[r2SCAN meta-GGA] NbPtCu4 (F-43m): cell volume per atom = 12.8 Å³ per atom
[r2SCAN+rVV10] Yb2MnSe4 (Fd-3m): cell volume per atom = 26.4 Å³ per atom